DFT-HSE06 run on oxygen vacancy near the a-ZrO2/a-Al2O3 interface, d = 1.9 Å from interface 1 into a-Al2O3, local coordination 3 × Al (remark: one site in one model; a metastable level; includes a wider rearrangement of the stack; not converged with the cell's size; this method missed its lab check; includes rebonding) finished: vertical level above valence band of amorphous ZrO2 (charge +1 to 0) = 4.67 eV, relaxation energy after the vertical transition (charge +1 to 0) = 1.69 eV, vertical level above valence band of amorphous ZrO2 (charge 0 to +1) = 1.51 eV, relaxation energy after the vertical transition (charge 0 to +1) = 1.47 eV, mass-weighted displacement ΔQ between the charge states (+1/0) = 10.0 amu^½ Å